| Compound | Space group | System | Method | Remark | Result |
|---|---|---|---|---|---|
| gaseous P(SiH3)2 | - | name: bis(silyl)phosphorus | binary-encounter-Bethe (BEB) theory on G0W0 levels//ωB97X-D3(BJ) | not checked against measurements | electron energy E_max at peak ionization cross section 56 eV |
| clean Ta(110) | - | ordered monolayer of the thiol C11H22S (R-SH → RS* + ½ H2, R = undec-10-enyl), molecules packed at 5.21 per nm², 2 to a cell | BEEF-vdW on rev-vdW-DF2 geometries | this kind of calculation missed its lab check; such changes were mostly too negative | work-function modification Δϕ due to the coating -2.14 eV |
| aqueous-phase scission of the silicon–oxygen bond in SiF3-OSiH3 (a molecular model for SiO2) by the HF2⁻ ion | - | 6 extra explicit H2O, [etchant] = 1 M, associative pathway | LC-ωPBE-D3(BJ)/SMD//B3LYP-D4 | this method missed its lab check; the change with temperature is unreliable | log₁₀(k_TST/s⁻¹) per bond (80 °C, [etchant] = 1 M) 6.8 |
| monoclinic hafnium oxide | - | (Lu_Hf + C_O) complex, charge +2, spin 1/2, on the O site with 3 Hf at a mean 2.08 Å, about C1 symmetry, nucleus: Lu with 6 O at 2.13 to 2.28 Å and 1 C at 2.65 Å, part of the defect, 2.65 Å from the atom with the most spin | PBEsol on HSE06 geometries | - | integrated spin magnetization in the atom's Voronoi volume 0.002 electrons |
| cubic (B1) Al0.75Sc0.25N with 2.08% cation-site Be and 2.08% anion-site O substitution | - | zero external stress, random alloy modelled by one Al35Sc12BeN47O SQS | GGA-PBEsol | not checked against measurements | a-axis length 4.170 Å |
| reaction CH3CCCCH2* → CH3CC* + CH2C* on the Al/Rh termination of RhAl(110) precovered by AlCl at 4.9 per nm² | - | supercell area of 1.01 nm² | harmonic transition-state theory on r2SCAN+rVV10//rev-vdW-DF2 | the same calculation in rev-vdW-DF2 missed its lab check on clean surfaces' barriers | lg(k_rev/s⁻¹) at 300 °C, site-normalised, unit coverages 2.1 |
| α-cristobalite SiO2(101) with 4.9 single silanols per nm² | - | Al atom (in C4H10AlO3; bonded to 2 C, and to 2 O of the surface) of the adsorbed product of the step O-AlEt2* + O3 → O-AlEt(CH2CH2-OOOH)* (earlier: AlEt3 monomer binds at O-H and loses Et as C2H6), coverage 0.61 per nm² | r2SCAN+rVV10 | the product may have lower forms | minimum bond distance r_min(Al–C) 1.96 Å; distance from Al to its farthest bonded C neighbor 1.98 Å; length of the shortest bond from aluminum to surface oxygen 1.75 Å; d_max(Al–O) to the surface 1.99 Å; height above the topmost non-hydrogen atom of the adsorbate-free surface 0.9 Å |
| H adatom on I-precovered, Al-terminated Al3Ta(110) (5.7 I/nm²) | - | supercell area of 1.4 nm² | rev-vdW-DF2 | this method missed its lab check on clean surfaces | formation energy with H2(g) as the reference state -0.42 eV; E_ads − E_ads(clean surface), positive if weaker -0.48 eV |
| bare Ir(111) | - | ordered monolayer of the phosphonic acid C6H7O3P (R-PO(OH)2 → RPO3H* + ½ H2, R = phenyl), 3.93 molecules per nm², 2 per cell | optB88-vdW on rev-vdW-DF2 geometries | not checked against measurements; a thicker slab probably binds a little more strongly | energy change per molecule on reaction of the gas with the uncoated surface (negative if energy is released) -1.89 eV |
| a 4-atom Fe cluster on Mo(110) | - | lowest form found, unreacted with the surface | RPBE | the same calculation in r2SCAN+rVV10 missed its lab check | average adatom–adatom binding energy per atom of the cluster, isolated-adatom reference (positive = attractive) 0.26 eV; dissociation energy for loss of one atom as an isolated adatom 0.46 eV; E_f/atom, referenced to the bulk metal 0.24 eV; per-atom atomisation energy of the adsorbed cluster into gas-phase atoms, leaving the clean slab 4.03 eV; reaction energy for dissociation into adsorbed fragments of 2 and 2 atoms 0.55 eV |
| reaction cyclo[C(CH3)(SiH2)CHCHCHCH]* → cyclo[C(CH3)(SiH)CHCHCHCH]* + H* on Si-terminated ZrSi2(021) (axes c < a < b) | - | - | harmonic transition-state theory on r2SCAN+rVV10//rev-vdW-DF2 | the same calculation in rev-vdW-DF2 missed its lab check on barriers; the barrier may be too low, as DFT didn't follow the whole path | log10(kf/s⁻¹) at 200 °C 7.3; log10(kf/s⁻¹) at 300 °C 8.6; log10(kf/s⁻¹) at 400 °C 9.5; lg(k_rev/s⁻¹) at 300 °C, site-normalised, unit coverages 5.9 |
| Ti-O bond scission of TiF3-OSi(OH)3 by water in aqueous solution, as a cluster model of Ti silicate | - | neat H₂O, hydrolytic route, 3 added explicit H₂O | r2SCAN-D4/SMD//B3LYP-D4 | this method missed its lab check; rough, as its top isn't a saddle; the metal has fewer neighbors than in many solids, so may react far more easily than its film; the metal may hold too few waters; ωB97M-V's barriers on metals are below measured ones; forms with a further bridge, which can be much lower, were left out | Gibbs free energy barrier at 25 °C (largest rise from the reactants or any preceding minimum) 39.2 kJ/mol; per-bond log10 TST rate (rate in s⁻¹) in water alone at T = 25 °C 5.9 |
| SiHCl3(a) → SiCl3(a) + H(a) on Si-terminated Mo3Si(110) predosed to a coverage of 16.3 O atoms/nm² | - | supercell area of 1.35 nm² | optB88-vdW//rev-vdW-DF2 | the same calculation in rev-vdW-DF2 missed its lab check on clean surfaces' barriers; the surface itself rearranges; counts from the reactant's rearranged layer; the top may be too high, as its layer is in a higher form than the reactant's; the search may have missed a lower arrangement of the layer; may include a further rebuilding of the surface; only an estimate, as no saddle converged; it binds differently on the clean surface; the clean surface's value is doubtful | TS energy shift, covered minus clean surface, gas-referenced 1.14 eV |
| h-boron nitride | P6_3/mmc | (Mg_B + B_N) complex, at the measured lattice, charge 0, spin 1/2, about C1 symmetry, nucleus: N with 3 B at 1.45 to 1.47 Å, 2.52 Å from the atom with the most spin | DD-PBE0 on HSE06 geometries | - | a_iso(¹⁴N) -0.02 MHz; dipolar hyperfine coupling T of ¹⁴N (A∥ = A_iso + 2T) 1.11 MHz; integrated spin magnetization in the atom's Voronoi volume 0.019 electrons |
| O-precovered Ru(0001) (0.25 ML, hcp sites, 2×2) | - | O atom (bonded to C, and to Ru of the surface; one of 3 alike) of intact adsorbed Cr(CO)6, adsorbed at a surface density of 0.99 × 10¹⁴ per cm² | PBEsol ΔSCF on r2SCAN+rVV10 geometries | its lab check passed, but had no case like this; at best metastable, as a reacted form is lower | O 1s binding energy (referenced to the Fermi level, calibrated to one measured line) 531.25 eV |
| amorphous Ga-Zn-O with Ga:Zn = 5:1 | - | O atom (neighbours Ga at 1.83 Å (which has 4 O), Ga at 1.97 Å (4 O), Zn at 2.01 Å (4 O); H at 2.08 Å; 2.08 Å from the defect) at interstitial H (charge 0; as unbonded H; nearest metals Zn at 2.4 Å, Ga at 2.6 Å, Ga at 2.7 Å, Ga at 2.7 Å and Ga at 2.8 Å) | r²SCAN | a learned potential made the glass; this form is never the stable one in HSE06 | ¹⁷O a_iso -69.0 MHz; oxygen-17 principal hyperfine parameter A of smallest magnitude -48.0 MHz; intermediate-magnitude principal component of the oxygen-17 hyperfine interaction -49.0 MHz; principal ¹⁷O hyperfine coupling constant of largest magnitude -111 MHz |
| H3O⁺-assisted cleavage of the Si–N bond of Si(NHSiH3)2(NH2)-NH2 (a Si3N4 model cluster) by H3PO4 in water | - | 3 more waters included explicitly, 1 mol dm⁻³ etchant with its components already associated, proceeds associatively | ωB97M-V/SMD//B3LYP-D4 | this method missed its lab check; ωB97M-V's Si-N barriers are far below those from measured etch rates | gas-phase ΔEel part of the activation Gibbs energy at 25 °C -41.2 kJ/mol; implicit solvation term in ΔG‡ (25 °C) 79.3 kJ/mol; zero-point correction to the Gibbs free energy barrier at 25 °C -10.8 kJ/mol; thermal enthalpy correction to ΔG‡ (excluding ZPE) at 25 °C 1.9 kJ/mol; −TΔS‡ at 25 °C -4.5 kJ/mol |
| gas-phase dissociative ionization e⁻ + SbCl2(SMe) → SbCl2 + SMe⁺ (rearranged) + 2 e⁻ | - | - | CCSD(T)//ωB97X-D3(BJ) | not checked against measurements | thermodynamic threshold (T = 0 K) 10.41 eV |
| adsorbed Mo monomer on N-modified Rh(111) (¼ ML N) | - | - | transition-state theory on RPBE with PBEsol's prefactor | not checked against measurements; the added element's arrangement is assumed | rate constant k_hop(25 °C) per path, easiest direction 5.1e-06 s⁻¹; rate constant k_hop(100 °C) per path, easiest direction 0.022 s⁻¹; rate constant k_hop(250 °C) per path, easiest direction 310 s⁻¹; rate constant k_hop(400 °C) per path, easiest direction 63000 s⁻¹ |
| gas-phase oxidative addition Rh(EtCp) + HI → RhH(EtCp)I | - | - | r2SCAN-D4//ωB97X-D3(BJ) | the same calculation in ωB97M-V missed its lab check on transition metals' reaction enthalpies | H(products) − H(reactants) at 298 K -281.3 kJ/mol |
| bare zinc-blende ZnS(110) | - | recoil ejection of S from the surface, individual trajectory of sulfur recoiling perpendicularly outward from 2.05 Å below the slab's highest atom, initial kinetic energy 10.14 eV, 4 S–Zn bonds to the surface, 0 K, 1.22 nm² cell | r2SCAN molecular dynamics | - | vertical rise Δz of S at 72.05 fs 3.57 Å; vertical rise Δz of S at 85.91 fs 4.02 Å; vertical rise Δz of S at 103.64 fs 4.55 Å; vertical rise Δz of S at 122.66 fs 5.08 Å; vertical rise Δz of S at 139.52 fs 5.51 Å; vertical rise Δz of S at 160.83 fs 6.01 Å |
| bilayer of H-MoSTe (Te-Mo-S from the bottom) on H-MoSTe (S-Mo-Te from the bottom) sliding from AbA BcB to AbA CaC stacking | - | stacking written from the bottom layer up, anion sites capitalized | rev-vdW-DF2 | not checked against measurements; sensitive to the choice of valence shells | shear domain-wall energy per unit length in the FK model 0.840 eV/nm; Frenkel-Kontorova tensile soliton energy 1.338 eV/nm; domain wall width w_tensile (FK model) 6.43 nm |
| amorphous InGaZnO_x (In/Ga/Zn molar ratio 10/1/1) | - | In atom (bonded to 5 O; 2.57 Å from the defect) at an O vacancy (charge +2; the missing O was bonded to 2 In and 1 Zn; nearest metals Zn at 1.7 Å, In at 2.5 Å, In at 2.6 Å, In at 3.4 Å and In at 3.5 Å) | HSE06 on r2SCAN geometries | such values missed their lab check, which had only other elements; a learned potential made the glass | ¹¹⁵In quadrupolar coupling constant C_Q 222 MHz |
| Ti5Si3 | P63/mcm | Cl trapped at a vacancy of Si, Cl next to 9 Ti and 2 Si, including the vacancy's formation, Cl taken from HCl with release of H2, removed Si referred to the pure element | RPBE on rescaled r2SCAN geometries | not checked against measurements | solution energy E_sol excluding zero-point energy 2.81 eV; solution energy with zero-point vibrational energy (ZPVE) evaluated at the r2SCAN level 2.80 eV |
| amorphous InGaZnO_x (In/Ga/Zn molar ratio 2/3/1) | - | Ga atom (bonded to 4 O; 3.83 Å from the defect) at an O vacancy holding one H (charge -1; as H on metal; the missing O was bonded to 1 In, 2 Ga and 1 Zn; nearest metals Ga at 1.6 Å, Ga at 1.8 Å, Zn at 2.5 Å, In at 2.8 Å and Ga at 3.3 Å) | LAK on r2SCAN geometries | such values missed their lab check; a learned potential made the glass; metals trap two of the electrons, and in HSE06 such forms are almost never as stable as charge +1 | ⁷¹Ga quadrupole coupling constant (C_Q) -22.7 MHz |
| gaseous AlCl2(AsH3) | - | name: (arsine)dichloroaluminium | binary-encounter-Bethe (BEB) theory on Hartree-Fock orbitals with an ωB97M-V threshold | this method missed its lab check | σ_max (total electron-impact ionization) 14.4 Å² |
| adsorbed CH2CH splitting into adsorbed CH2 and CH on tetragonal MoSi2(110) with Mo/Si termination | - | - | r2SCAN+rVV10//rev-vdW-DF2 | not checked against measurements | surface reaction energy ΔE, each adsorbate in its own cell -0.96 eV |
| bare alpha-Al2O3 (0001) | - | surface O atom (bonded to Al, and to W of the adsorbate; 0.5 Å above the adsorbate-free surface's top heavy atom) beside the adsorbed product of the step WF5* → WF4* + F* (earlier: WF6 dissociates at its bond to F), adsorbed at a surface density of 0.73 × 10¹⁴ per cm² | r2SCAN+rVV10 | the product may have lower forms | bond length d(O-Al) 2.14 Å; O–W bond length to the adsorbate 1.73 Å |
| Hf0.5Zr0.5O2:(Mg,Nb) in the polar Pca2₁ phase, on 6.25% and 12.5% of cation sites respectively | - | σ = 0, Hf13Zr13Nb4Mg2O64 SQS (one configuration), monodomain, direction 1 = longest axis, direction 3 = +P defined from the fluorite structure | GGA-PBEsol | not checked against measurements | e33 -1.47 C m⁻²; e31 -2.09 C m⁻²; e32 -1.74 C m⁻²; e15 -0.27 C m⁻²; e24 0.75 C m⁻² |
| inward hopping of H atoms at the CoSi2(110) surface with Co/Si termination | - | weakest-bound H_ads of 8 per cell (9.9 atoms nm⁻²), starting in the first 2.15 Å below the surface and ending 2.15–4.3 Å below it, both at minimum-energy sites, coadsorbates staying on the surface | RPBE on rescaled rev-vdW-DF2 geometries | not checked against measurements | overall energy barrier without zero-point correction 0.24 eV |
| Aurivillius-phase SrBi2Ta2O9 | Cmc21 | Ir on Bi's site, in the growth that favours it most, with chemical potentials relative to the elements of 0 eV for Ir and -1.24 eV for Bi | r2SCAN with HSE06 band edges | not checked against measurements | formation energy (charge +5, Fermi level at VBM) -4.35 eV; formation energy (charge +4, Fermi level at VBM) -3.71 eV; formation energy (charge +3, Fermi level at VBM) -2.64 eV; formation energy (charge +2, Fermi level at VBM) -1.23 eV; formation energy (charge +1, Fermi level at VBM) 0.41 eV; formation energy (charge 0, Fermi level at VBM) 2.40 eV |
| amorphous InGaZnO_x (In/Ga/Zn molar ratio 1/4/1) | - | In atom (bonded to 5 O; 3.91 Å from the defect) at an O vacancy holding one H (charge +1; as H on metal; the missing O was bonded to 3 Ga; nearest metals Ga at 1.8 Å, Ga at 2.0 Å, Ga at 2.5 Å, Ga at 3.4 Å and In at 3.6 Å) | HSE06 on r2SCAN geometries | such values missed their lab check, which had only other elements; a learned potential made the glass | ¹¹⁵In quadrupolar coupling constant C_Q 135 MHz |